{"compound": "amorphous SiO2 with 4.1 OH per nm²", "system": "C atom (in a molecule with no bond to the surface; bonded to 2 H, C and Si) of intact adsorbed Si(nPr)(OMe)3, coverage 0.69 per nm²", "method": "PBEsol ΔSCF on r2SCAN+rVV10 geometries", "remark": "not checked against measurements; one small patch, and a learned potential made the glass; the surface is metastable, as it has a lower form", "core-level C 1s binding-energy shift (relative to C bonded to 2 H, C and Si in gaseous Si(nPr)(OMe)3) [eV]": -0.32}
{"compound": "clean monoclinic HfO2(-111) surface", "system": "C atom (in C2H6N; bonded to 3 H and N; C-N 1.48 Å) of the adsorbed product of the step SiMe3(NMe2) → SiMe3* + NMe2*, surface concentration Γ = 0.76 nm⁻²", "method": "PBEsol ΔSCF on r2SCAN+rVV10 geometries", "remark": "not checked against measurements; the product may have lower forms", "XPS chemical shift of C 1s with respect to C bonded to 3 H and one N in gaseous (dimethylamino)trimethylsilane [eV]": -0.44}